Computed values

Task: estimate the r2SCAN+rVV10 result for BiInTe (space group Pnma) (at 600 K).
Answer: grain-interior phonon thermal conductivity parallel to a at 100 nm grain size 0.68 W m-1 K-1, phonon thermal conductivity in the b direction inside one 100 nm grain 1.4 W m-1 K-1 and intragrain lattice thermal conductivity along c for a grain size of 100 nm 0.42 W m-1 K-1

Q: What does r2SCAN+SOC give for HgCd3Te4 (space group P-43m) (remark: The undoped crystal's own electrons and holes change the coefficient by 10 μV/K or more up to 10¹⁸ per cm³ at 600 K and up to 10¹⁹ at 900 K, and the second set's often at heavier doping and lower temperature too. Those values, of which some even have their sign reversed, hang on the gap, and on giving electrons and holes the same relaxation time. r2SCAN usually makes a gap too narrow. HSE06 gives these bands a gap of 0.82 eV)?
A: The intrinsic thermopower at 300 K is -626 μV K⁻¹, the intrinsic thermopower at 600 K is -305 μV K⁻¹ and the intrinsic thermopower at 900 K is -201 μV K⁻¹.